[r2SCAN+rVV10] Ca (space group Im-3m): magnetic moment per atom = 0.00 μB per atom
[r2SCAN] cubic TiP (space group Fm-3m): magnetic moment per atom = 0.00 μB per atom
[r2SCAN+rVV10] HfRh (space group Pm-3m): magnetic moment per atom = 0.00 μB per atom
[r2SCAN+U] RaNiO3 (space group P63/mmc): magnetic moment per atom = 0.00 μB per atom